r2SCAN gives Hf2ZrAu3Ag3Zn3 in Imm2 a density ρ of 12.38 g cm⁻³, an average nearest-neighbor distance ⟨d_NN⟩ of 2.817 angstrom, a unit cell dimension a of 4.614 angstrom, a lattice constant b of 13.85 angstrom, a unit-cell parameter c of 6.545 angstrom and a mean Hf–neighbor distance (8 nearest neighbors) of 2.818 angstrom.